According to DFT-PBEsol, wurtzite-structure AlN with 25% of its cation sites occupied by Sc ((0001) film with ε_xx = ε_yy = +3% in the film plane, one Al₃₆Sc₁₂N₄₈ SQS supercell, all dipoles reversed together via the layered hexagonal structure) has a ½ΔP on switching, c-axis component of 92.8 μC/cm2. According to DFT-r2SCAN, a Si dangling bond (backed by three Si, a centre of the Pb family) near the interface of SiO₂ on a Si(110) substrate (0.9 Å into the Si from interface 1, total charge 0, reaction: Si• + NH3 → Si-NH2 + H) (remark: one path at one site in one model; the released atom ends up bonded, not free; an end point may not be fully relaxed; more than one step, with one saddle converged; the path dips below its start; not checked against measurements) has a forward activation energy of 0.81 eV. At the RPBE//rev-vdW-DF2 level, OH(ads) on F-precovered Ir(111) with an F areal density of 11.6 × 10^14 cm⁻² (1.03 nm² surface supercell) (remark: the same calculation in rev-vdW-DF2 missed its lab check on clean surfaces) shows a formation energy with H₂O(g) and H₂(g) as reference states of 0.33 eV and an E_ads − E_ads(clean surface), positive if weaker of -0.34 eV. At the DFT-r2SCAN level, Cl substituting for W at the coincidence interface of tetragonal WSi2(110) with Ti-terminated TiN(111) (one solute atom per 0.71 nm², matched at 4:9 surface cells, rotated by 0.2°, TiN strained by 1.2% and 0.4%) (remark: this method missed its lab check; an idealized interface, with no sites tried inside the TiN; the conductor would break within itself first) shows a Rice-Wang ΔW_sep per solute, solute retained on the cleaved TiN surface (< 0 embrittling) of -5.36 eV and a segregation-induced change in W_sep per unit area (solute staying on the TiN fracture surface) of -1.21 J/m2.